DFT results

Compound & Space group & Method & Result \\
\hline
Sr2Mg3O5 & Cmcm & PET-MAD, harmonic, on a structure that the potential relaxed and DFT didn't & minimum optical mode frequency at Γ from a machine-learning force field (MLFF, imaginary modes negative) 13 1/cm; MLIP highest zone-center phonon frequency without the non-analytical correction 699 1/cm; minimum phonon frequency over cell-doubling q-points with a machine-learned interatomic potential (negative values denote imaginary frequencies) 6 1/cm; MLIP minimum phonon frequency ω_min (negative if imaginary, otherwise 0) 0 1/cm; highest phonon frequency from a machine-learned interatomic potential 699 1/cm; average phonon frequency from a machine-learning interatomic potential 336 1/cm \\
MnCoGe2 & P2_1/m & PET-OMat, harmonic, on a structure that the potential relaxed and DFT didn't & minimum optical mode frequency at Γ from a machine-learning force field (MLFF, imaginary modes negative) 90 1/cm; MLIP highest zone-center phonon frequency without the non-analytical correction 274 1/cm; minimum phonon frequency over cell-doubling q-points with a machine-learned interatomic potential (negative values denote imaginary frequencies) -27 1/cm; MLIP minimum phonon frequency ω_min (negative if imaginary, otherwise 0) -27 1/cm; highest phonon frequency from a machine-learned interatomic potential 281 1/cm \\
Nb5Si2 & P4/mbm & PET-MAD, harmonic, on a structure that the potential relaxed and DFT didn't & minimum optical mode frequency at Γ from a machine-learning force field (MLFF, imaginary modes negative) 38 1/cm; MLIP highest zone-center phonon frequency without the non-analytical correction 452 1/cm; minimum phonon frequency over cell-doubling q-points with a machine-learned interatomic potential (negative values denote imaginary frequencies) 16 1/cm; MLIP minimum phonon frequency ω_min (negative if imaginary, otherwise 0) 0 1/cm; highest phonon frequency from a machine-learned interatomic potential 453 1/cm; average phonon frequency from a machine-learning interatomic potential 217 1/cm \\
GeSb2Se6 & Cm & PET-MAD, harmonic, on a structure that the potential relaxed and DFT didn't & minimum optical mode frequency at Γ from a machine-learning force field (MLFF, imaginary modes negative) -38 1/cm; MLIP highest zone-center phonon frequency without the non-analytical correction 281 1/cm; minimum phonon frequency over cell-doubling q-points with a machine-learned interatomic potential (negative values denote imaginary frequencies) -38 1/cm; MLIP minimum phonon frequency ω_min (negative if imaginary, otherwise 0) -38 1/cm; highest phonon frequency from a machine-learned interatomic potential 283 1/cm \\
NiCuSi2 & Pmmn & PET-MAD, harmonic, on a structure that the potential relaxed and DFT didn't & minimum optical mode frequency at Γ from a machine-learning force field (MLFF, imaginary modes negative) -11 1/cm; MLIP highest zone-center phonon frequency without the non-analytical correction 410 1/cm; minimum phonon frequency over cell-doubling q-points with a machine-learned interatomic potential (negative values denote imaginary frequencies) -25 1/cm; MLIP minimum phonon frequency ω_min (negative if imaginary, otherwise 0) -25 1/cm; highest phonon frequency from a machine-learned interatomic potential 422 1/cm \\
TiIn2Sn & Pbam & PET-OMat, harmonic, on a structure that the potential relaxed and DFT didn't & minimum optical mode frequency at Γ from a machine-learning force field (MLFF, imaginary modes negative) 17 1/cm; MLIP highest zone-center phonon frequency without the non-analytical correction 229 1/cm; minimum phonon frequency over cell-doubling q-points with a machine-learned interatomic potential (negative values denote imaginary frequencies) 9 1/cm; MLIP minimum phonon frequency ω_min (negative if imaginary, otherwise 0) 0 1/cm; highest phonon frequency from a machine-learned interatomic potential 253 1/cm; average phonon frequency from a machine-learning interatomic potential 119 1/cm \\
Cu2Zn3S4 & Cm & a learned potential, harmonic, on a structure that the potential relaxed and DFT didn't & minimum optical mode frequency at Γ from a machine-learning force field (MLFF, imaginary modes negative) 6 1/cm; MLIP highest zone-center phonon frequency without the non-analytical correction 410 1/cm; minimum phonon frequency over cell-doubling q-points with a machine-learned interatomic potential (negative values denote imaginary frequencies) 3 1/cm; MLIP minimum phonon frequency ω_min (negative if imaginary, otherwise 0) 0 1/cm; highest phonon frequency from a machine-learned interatomic potential 434 1/cm; average phonon frequency from a machine-learning interatomic potential 204 1/cm \\
Sr2Al2O5 & P-1 & PET-MAD, harmonic, on a structure that the potential relaxed and DFT didn't & minimum optical mode frequency at Γ from a machine-learning force field (MLFF, imaginary modes negative) 64 1/cm; MLIP highest zone-center phonon frequency without the non-analytical correction 893 1/cm; minimum phonon frequency over cell-doubling q-points with a machine-learned interatomic potential (negative values denote imaginary frequencies) 42 1/cm; MLIP minimum phonon frequency ω_min (negative if imaginary, otherwise 0) 0 1/cm; highest phonon frequency from a machine-learned interatomic potential 914 1/cm; average phonon frequency from a machine-learning interatomic potential 381 1/cm \\
YTiN & Cmm2 & PET-OMat, harmonic, on a structure that the potential relaxed and DFT didn't & minimum optical mode frequency at Γ from a machine-learning force field (MLFF, imaginary modes negative) -172 1/cm; MLIP highest zone-center phonon frequency without the non-analytical correction 617 1/cm; minimum phonon frequency over cell-doubling q-points with a machine-learned interatomic potential (negative values denote imaginary frequencies) -172 1/cm; MLIP minimum phonon frequency ω_min (negative if imaginary, otherwise 0) -172 1/cm; highest phonon frequency from a machine-learned interatomic potential 620 1/cm \\
TbTiVN4 & Pna2_1 & PET-OMat, harmonic, on a structure that the potential relaxed and DFT didn't & minimum optical mode frequency at Γ from a machine-learning force field (MLFF, imaginary modes negative) 73 1/cm; MLIP highest zone-center phonon frequency without the non-analytical correction 837 1/cm; minimum phonon frequency over cell-doubling q-points with a machine-learned interatomic potential (negative values denote imaginary frequencies) 45 1/cm; MLIP minimum phonon frequency ω_min (negative if imaginary, otherwise 0) 0 1/cm; highest phonon frequency from a machine-learned interatomic potential 857 1/cm; average phonon frequency from a machine-learning interatomic potential 391 1/cm \\
Ga2SiO5 & Pnma & PET-MAD, harmonic, on a structure that the potential relaxed and DFT didn't & minimum optical mode frequency at Γ from a machine-learning force field (MLFF, imaginary modes negative) 90 1/cm; MLIP highest zone-center phonon frequency without the non-analytical correction 1133 1/cm; minimum phonon frequency over cell-doubling q-points with a machine-learned interatomic potential (negative values denote imaginary frequencies) 67 1/cm; MLIP minimum phonon frequency ω_min (negative if imaginary, otherwise 0) 0 1/cm; highest phonon frequency from a machine-learned interatomic potential 1164 1/cm; average phonon frequency from a machine-learning interatomic potential 450 1/cm \\
LuIrO4 & Pnnm & PET-OMat, harmonic, on a structure that the potential relaxed and DFT didn't & minimum optical mode frequency at Γ from a machine-learning force field (MLFF, imaginary modes negative) 67 1/cm; MLIP highest zone-center phonon frequency without the non-analytical correction 670 1/cm; minimum phonon frequency over cell-doubling q-points with a machine-learned interatomic potential (negative values denote imaginary frequencies) 36 1/cm; MLIP minimum phonon frequency ω_min (negative if imaginary, otherwise 0) 0 1/cm; highest phonon frequency from a machine-learned interatomic potential 671 1/cm; average phonon frequency from a machine-learning interatomic potential 341 1/cm \\